PET-MAD-S 1.6 (machine-learned potential) gives In₅S₇ (#12) a shear modulus (Hill average) of 22.50 GPa, a Young's modulus (Hill average) of 57.22 GPa, a Poisson's ratio (Hill average) of 0.272, a longitudinal speed of sound in a polycrystal of 3.870 km/s, a transverse speed of sound in a polycrystal of 2.167 km/s and an elastic Debye temperature of 252.3 K.